DFT results

Formula  System  Theory  Remark  Number of contacts per unit area between film Pb and electrode O atoms [per nm²]  d_min(Pb_film–O_electrode) [angstrom]  Average contact length d_avg from lead in the film to oxygen in the electrode [angstrom]  Number of contacts per unit area between film Pb and electrode Ru atoms [per nm²]  d_min(Pb_film–Ru_electrode) [angstrom]  Average contact length d_avg from lead in the film to ruthenium in the electrode [angstrom]
a shorted capacitor of tetragonal (P4mm) PbZr0.5Ti0.5O3 (001) between O-ended RuO2(101) electrodes  11 cation planes thick, ending in PbO, ordered alloy, rutile RuO2 strained to fit the film, single domain, at the interface that the polarization points toward  r²SCAN+rVV10  not checked against measurements; the electrode is strained by up to 5.5%; an interface reacted; the film reconstructed here  8.4  2.26  2.36  8.4  2.83  3.22